DFT results

When the (110) facet of Cu (3.9 Å thick) is calculated with PBE, the density of states N(E) averaged over approximately E_F ± 0.2 eV is 0.336 states/eV per atom.
When the (0001) facet of Ni3Sn (P6_3/mmc) (10.5 Å thick) is calculated with LDA (remark: doubtful), the density of states N(E) averaged over approximately E_F ± 0.2 eV is 0.840 states/eV per atom.
We ran PBEsol on the (001) facet of MgFe2O3 (I4/mmm) (12.9 Å thick) and found that its density of states N(E) averaged over approximately E_F ± 0.2 eV is 0.499 states/eV per atom, its spin polarization near the Fermi level is -88.40 % and its maximum site-projected spin moment is 3.354 μB.
When AgGaSeTe (P3m1) is calculated with PBE, the density of states N(E) averaged over approximately E_F ± 0.2 eV is 0.394 states/eV per atom and the average Fermi velocity is 5.760 10⁵ m/s.
We ran PBEsol on the (110) facet of Fe2PtNi (Pmmm) (4.2 Å thick) and found that its density of states N(E) averaged over approximately E_F ± 0.2 eV is 1.181 states/eV per atom, its spin polarization near the Fermi level is -63.20 % and its maximum site-projected spin moment is 2.940 μB.
We ran LDA on CoCrS2Br2 (Pmm2) (remark: doubtful) and found that its density of states N(E) averaged over approximately E_F ± 0.2 eV is 0.276 states/eV per atom and its spin polarization near the Fermi level is 15.91 %.
When the (100) surface of Y3Au2 (P4/mbm) (8.0 Å film) is calculated with r2SCAN, the density of states N(E) averaged over approximately E_F ± 0.2 eV is 1.113 states/eV per atom.
When a (0001) film of CoNi2 (about 12 Å thick ({111} on the underlying cubic axes), with Pt for the outermost Ni) is calculated with PBEsol, the density of states N(E) averaged over approximately E_F ± 0.2 eV is 1.146 states/eV per atom, the spin polarization near the Fermi level is -70.10 % and the maximum site-projected spin moment is 1.769 μB.
We ran PBE on the (100) facet of ordered Sn0.6Ge0.4 (P4/mbm) (4.0 Å thick) and found that its density of states N(E) averaged over approximately E_F ± 0.2 eV is 0.462 states/eV per atom.
We ran r2SCAN on the (10-10) facet of CoCuSn2 (P-3m1) (10.3 Å thick) and found that its density of states N(E) averaged over approximately E_F ± 0.2 eV is 0.704 states/eV per atom.
We ran PBE+D3(BJ) on a two-dimensional crystal of TaWSe4 (Cm) (1-layer) and found that its density of states N(E) averaged over approximately E_F ± 0.2 eV is 0.562 states/eV per atom.
We ran PBEsol on PtSeTe (Cm) and found that its density of states N(E) averaged over approximately E_F ± 0.2 eV is 0.376 states/eV per atom.
We ran PBEsol on the (100) facet of ordered CoGe0.4Si0.6 (C2/m) (12.0 Å thick) and found that its density of states N(E) averaged over approximately E_F ± 0.2 eV is 0.610 states/eV per atom.
We ran r2SCAN on α-MoSi2 (I4/mmm) and found that its density of states N(E) averaged over approximately E_F ± 0.2 eV is 0.072 states/eV per atom.
We ran RPBE on the (100) facet of rutile VO2 (P4_2/mnm) (11.3 Å thick) and found that its density of states N(E) averaged over approximately E_F ± 0.2 eV is 0.421 states/eV per atom, its spin polarization near the Fermi level is 99.13 % and its maximum site-projected spin moment is 1.288 μB.
We ran PBEsol on the (100) surface of RhCo (C2/m) (8.3 Å film) and found that its density of states N(E) averaged over approximately E_F ± 0.2 eV is 1.432 states/eV per atom, its spin polarization near the Fermi level is -11.86 % and its maximum site-projected spin moment is 1.917 μB.
When L12 TiZn3 (Pm-3m) is calculated with PBEsol, the density of states N(E) averaged over approximately E_F ± 0.2 eV is 0.765 states/eV per atom and the average Fermi velocity is 3.670 10⁵ m/s.
When MoWSi4 (Cmmm) is calculated with LDA (VWN) (remark: doubtful), the density of states N(E) averaged over approximately E_F ± 0.2 eV is 0.086 states/eV per atom.
We ran LDA on TiNiGeSi (Pmn2_1) and found that its density of states N(E) averaged over approximately E_F ± 0.2 eV is 0.339 states/eV per atom.
When the (100) facet of CdAl2 (Immm) (10.1 Å thick) is calculated with RPBE (remark: doubtful), the density of states N(E) averaged over approximately E_F ± 0.2 eV is 0.413 states/eV per atom.
We ran rev-vdW-DF2 on the (100) surface of LaCu2Ge2 (I4/mmm) (4.2 Å film) (remark: doubtful) and found that its density of states N(E) averaged over approximately E_F ± 0.2 eV is 0.362 states/eV per atom.
We ran PBE on the (001) facet of Pd (9.8 Å thick) and found that its density of states N(E) averaged over approximately E_F ± 0.2 eV is 2.180 states/eV per atom.
When the (110) surface of HfTi2N3 (I4/mmm) (8.7 Å film) is calculated with PBEsol, the density of states N(E) averaged over approximately E_F ± 0.2 eV is 0.476 states/eV per atom.
When the (110) facet of CaF2-type PtAl2 (10.5 Å thick) is calculated with PW91 (remark: doubtful), the density of states N(E) averaged over approximately E_F ± 0.2 eV is 0.439 states/eV per atom.